DFT results

When the (110) surface of RhPdZnGa (space group P4mm) (12.9 Å film) is calculated with DFT-LDA (remark: doubtful: it includes the strain energy of another functional's geometry), the surface energy σ is 1.58 J/m2. We ran HISS on a (1 0 1) slab of In2MgPo4 (space group #121) (film 11.4 angstroms in thickness) (remark: doubtful: it includes the strain energy of another functional's geometry) and found that its surface energy σ is 0.33 J/m2. When a (10-10) slab of CaSrGe (space group #189) (film 6.9 angstroms in thickness) is calculated with PET-MAD-S 1.6 (machine-learned potential), the surface energy σ is 0.75 J/m2. We ran PET-MAD-S 1.6 (machine-learned potential) on a (10-10) slab of AuPt2Ba6 (space group #162) (film 13.7 angstroms in thickness) and found that its surface energy σ is 0.57 J/m2. When a (1 1 0) slab of Ir3V2Mg (space group #123) (film 9.9 angstroms in thickness) is calculated with HSE06 hybrid DFT (remark: doubtful: it includes the strain energy of another functional's geometry), the surface energy σ is 2.52 J/m2. We ran r2SCAN meta-GGA on a (1 0 1) slab of Ga10PdSr2 (space group #139) (film 12.9 angstroms in thickness) and found that its surface energy σ is 0.88 J/m2. When a (1 0 0) slab of Cd2SeTe (space group #31) (film 8.9 angstroms in thickness) is calculated with SevenNet-0 (machine-learned potential), the surface energy σ is 0.18 J/m2. We ran rev-vdW-DF2 on the (100) surface of TaWN (space group P4/nmm) (9.2 Å film) (remark: doubtful: it includes the strain energy of another functional's geometry) and found that its surface energy σ is 3.76 J/m2. When the (001) surface of InSnSe3 (space group P-1) (14.4 Å film) is calculated with DFT (PBEsol), the surface energy σ is 0.40 J/m2. We ran rev-vdW-DF2 on the (11-20) surface of LaAlSi2 (space group P-3m1) (4.2 Å film) (remark: doubtful: it includes the strain energy of another functional's geometry) and found that its surface energy σ is 1.13 J/m2. When a (0 0 1) slab of ZrS2 (zirconium disulfide) (space group #227) (film 7.7 angstroms in thickness) is calculated with MS-B86bl (remark: doubtful: it includes the strain energy of another functional's geometry), the surface energy σ is 0.41 J/m2. When the (11-20) surface of CaCu2Si (space group R-3m) (6.1 Å film) is calculated with HSE06 hybrid DFT (remark: doubtful: it includes the strain energy of another functional's geometry), the surface energy σ is 1.21 J/m2.